First-principles data

1. intermetallic Nb$_{4}$W (space group I4/m): WC average volume per atom 17.2 Å3/atom